Simulation summary

TiO2 (titania) (space group I-42d, No. 122) / DFT-r2SCAN / static dielectric constant 9.8; vs measured: TiO2 (phase not stated): static permittivity = 104 (ceramic, 298 K, at 100 MHz)
CoH4Na (space group Imma, No. 74) / DFT-r2SCAN / shear modulus 29 GPa / Young's modulus 74 GPa
RhTe2 (rhodium ditelluride) (space group C2/m, No. 12), spin polarization neglected / r²SCAN+rVV10 / density 8.36 g/cm³ / cohesive energy 4.09 eV/atom / states at Fermi level 0.188 per eV per atom; vs measured: RhTe2 (pyrite, Pa-3): density = 8.89 g/cm³ (polycrystal, X-ray density from lattice parameter)
alluaudite-type Fe2MnNa2O12P3, (110) face / r²SCAN+U / surface energy 0.57 J/m²
BaCdO2 (space group I-42d, No. 122), (110) face / DFT-r2SCAN / surface energy 0.69 J/m²
BiLaO2 (space group C2/m, No. 12) / r²SCAN+rVV10 / magnetic moment 0.00 μB per atom
O4Pb3Ti (space group Pmc21, No. 26) / r²SCAN+U+rVV10 / volume 16.6 Å³ per atom
YNbCo (space group P4/nmm), compare: mixture / RPBE / volume in RPBE 20.64 Å³ per atom / formation energy in RPBE -0.146 eV per atom
Ge3N5Sc (space group Pnma, No. 62) / DFT-r2SCAN / density 4.89 g/cm³ / energy above competing phases 55 meV/atom / cohesive energy 4.96 eV/atom
Ag3Ga2P3 (space group P1, No. 1) / r²SCAN+rVV10 / formation energy -0.19 eV per atom
Pt3Ge2 (space group Cmcm), (130) surface / DFT-r2SCAN / surface energy 1.03 J/m²
Sr-gehlenite (Al2O7SiSr2) (space group P-421m, No. 113) / DFT-HSE06 / calculated least direct gap 6.16 eV; vs measured: optical gap = 5.72 eV (tetragonal, powder, host absorption edge, undoped, diffuse reflectance)